Simulation summary

Q: What does DFT (r2SCAN) give for the (100) surface plane of orthorhombic ordered K0.2Na0.8I (Immm) (4.6 Å thick)?
A: The CBM depth below vacuum is 1.76 eV.